According to r²SCAN+SOC, a neutral missing tantalum atom (v(Ta)) (site 1 of 3) in Ta3Mo3C4 in P4mm (calculated in a cell of 40 atoms) has a density of states within about 0.4 eV of the Fermi level of 0.437 states/eV per atom.
At the r²SCAN+SOC level, the (010) surface of OsSbTe in P21/c (9.8 Å film) (remark: doubtful: it includes the strain energy of another functional's geometry) shows a surface energy of 1.1 J/m2.
At the r²SCAN level, a substitutional calcium impurity at the lanthanum site (Ca(La)) in La2NiAl4Ge2 in I4/mmm (1/8 substitution) shows a lattice constant a of 4.248 Å, a lattice constant c of 19.98 Å, a mean distance from the doped site to its 9 nearest neighbours of 3.132 Å and a change in volume per atom of -0.680 %.
According to HISS+SOC, the (100) facet of distorted perovskite strontium hafnium sulfide (film 3.5 angstroms in thickness) has a calculated smallest direct gap of 1.944 eV.
According to GGA-PBEsol, the (11-20) surface of RhCo3Pt in R3m (5.2 Å film) has a work function of 4.8 eV.
At the SCAN+rVV10 level, Ag5Cu2 in C2/m shows a density of states within about 0.4 eV of the Fermi level of 0.256 states/eV per atom.
According to LDA, the (100) facet of Ga4GeSb2Te in I-42m (film 12.1 angstroms in thickness) has a calculated smallest direct gap of 0.434 eV.
According to HSE, a neutral missing magnesium atom (v(Mg)) in MgLaPt in P31m (27-atom cell, chemical potentials of the pure elements) (remark: doubtful: it includes the strain energy of another functional's geometry) has a defect formation energy of 1.3 eV.
According to GGA-PBEsol, the (100) facet of Zr4RhGa in I422 (film 13.3 angstroms in thickness) has a work function of 3.5 eV.
At the GGA-PBEsol level, Hg2MgZn3SSe5 in Cm shows an energy of formation of -0.6 eV/atom.
At the rigid-ion Morse (force field) level, NiTi2O5 in Cmcm (remark: doubtful: it relaxed to a cell whose proportions differ from the given one's by over 8%; without LO-TO splitting) shows a top optical phonon of 870 cm-1.
According to DD-RSH-CAM+SOC, As substituting for Sb in InAl3Sb4 in I-42m (25% As) has a calculated widest gap near the Fermi level of 1.248 eV and a calculated gap between filled and empty levels of 1.248 eV.
At the r²SCAN level, the (11-20) surface of Ga5N2PAs2 in R3m (3.6 Å film) shows an ionization energy of 5.8 eV.
At the SG4 level, Cs2InCl5 in I4mm shows a volume of 37 Å³/atom.
According to r²SCAN+SOC, neutral antisite tin on the germanium sublattice (Sn(Ge)) (site 1 of 4) in SnGe7 in P-4m2 (32-atom supercell, Sn-rich conditions) (remark: doubtful: it includes the strain energy of another functional's geometry) has a defect formation energy of 0.2 eV.
According to r²SCAN+rVV10, the (10-10) facet of HfNi3Ge2 in P63/mmc (film 7.0 angstroms in thickness) has a work function of 4.7 eV.
At the r²SCAN level, Cd2Zn3Se5 in I-4m2 shows a volume of 25 Å³/atom.
At the LDA level, Br substituting for S (next to 3 Ba and 3 Y) in BaY2S3 in P-3m1 (16.7% Br) shows a density of states within about 0.4 eV of the Fermi level of 0.460 states/eV per atom.
According to HSE06+D3(BJ), a sheet of Pd5SnTe2 in I4/mmm (1 layer) has a density of states within about 0.2 eV of the Fermi level of 0.323 states/eV per atom.
According to HSE, the (100) facet of AgIn2AsSe2 in I-4m2 (film 4.3 angstroms in thickness) has an ionization energy of 5.1 eV.
At the EAM (force field) level, CoNiAg14 in Cmmm shows a volume of 16 Å³/atom.
At the HSE level, the (110) facet of Mg2Y3In in P4/mmm (film 10.6 angstroms in thickness) shows a calculated band gap of 0.0 eV.
At the HISS level, a substitutional antimony impurity at the niobium site (Sb(Nb)) in NbPt2 in Immm (1/9 substitution) shows a density of states within about 0.4 eV of the Fermi level of 0.405 states/eV per atom.
At the GGA-PBEsol level, PbSi3C2Ge2 in Fmm2 shows a calculated band gap of 0.0 eV.